DFT results

Crystal  System  Method  Remark  lg(r_net / s⁻¹) per site, competing pathways excluded, T = 150 °C  lg(r_net / s⁻¹) per site, competing pathways excluded, T = 250 °C  lg(r_net / s⁻¹) per site, competing pathways excluded, T = 350 °C
amorphous HfO2 with 6.7 F per nm²  reaction Ru(tmm)(CO)3 → Ru(tmm)(CO)2* + CO (Ru(tmm)(CO)3 = tricarbonyl(trimethylenemethane)ruthenium) at a full inhibitor layer of butanethiol (bound by BuSH + F* → C4H9S* + HF; 4.2 per nm²), 1.19 nm² cell, gas at 10 Pa  transition-state theory on r2SCAN+rVV10  not checked against measurements; a higher saddle may lie on the way; a surface atom is drawn up, over an unknown barrier; an unconfirmed saddle; one patch of a glass that a learned potential made; the slab has a lower form; with estimated vibrations  -31.4  -25.6  -21.6